Calculated properties

Compound & Symmetry & Case & Functional & Remark & Formation energy per atom [eV/atom] \\
\hline
NiSeS & P213 & - & MACE-MPA-0 (machine-learned potential) & - & -0.22 \\
CsK5H4F2 & C2/m & - & r²SCAN+D3(BJ)-ATM+SOC & - & -1.18 \\
Pt$_4$Ag$_5$ & I4/mmm & - & r²SCAN+SOC & doubtful: it includes the strain energy of another functional's geometry & 0.02 \\
Sc$_3$Ir$_2$Co & P$\bar{3}$m1 & - & SOGGA & doubtful: it includes the strain energy of another functional's geometry & -0.76 \\
Cs$_2$KMoBr$_3$Cl$_3$ & Fmm2 & - & MACE-MPA-0+D3(BJ) (machine-learned potential) & - & -1.68 \\
NbWO5 & C2/c & - & HSE06 & doubtful: it includes the strain energy of another functional's geometry & -2.26 \\
BaSr$_3$Cu$_2$As$_2$O$_2$ & Pm & - & MACE-MPA-0 (machine-learned potential) & - & -1.47 \\
Fe$_5$Si & Cmmm & - & N12 & doubtful: it includes the strain energy of another functional's geometry & -0.27 \\
WReS$_4$ & Pmmn & nanosheet, 1L nanosheet & vdW-DF-cx & doubtful: it includes the strain energy of another functional's geometry & -0.68 \\
VNi2Te3 & P21/m & - & r2SCAN & doubtful: it includes the strain energy of another functional's geometry & -0.34 \\
ZrAgAl & P-6m2 & - & r²SCAN+rVV10+SOC & doubtful: it includes the strain energy of another functional's geometry & -0.33 \\
ZnIn$_5$Ga$_4$ & C2/m & - & HSE06 & doubtful: it includes the strain energy of another functional's geometry & 0.06 \\